According to RPBE//r²SCAN+rVV10, the reaction O-H* + O-Ge(OH)3* → (O)2Ge(OH)2* + H2O (condensation; following O-H* + GeCl4 → O-GeCl3* + HCl and then O-GeCl3* + H2O → O-GeCl2(OH)* + HCl and then O-GeCl2(OH)* + H2O → O-GeCl(OH)2* + HCl and then O-GeCl(OH)2* + H2O → O-Ge(OH)3* + HCl; the grafted Ge is bonded to one O of the surface) on amorphous SiO2 with 4.1 OH per nm² (1.45 nm² cell) (remark: not checked against measurements; one patch of a glass that a learned potential made) has an energy of the separated products relative to the initial state of -0.12 eV.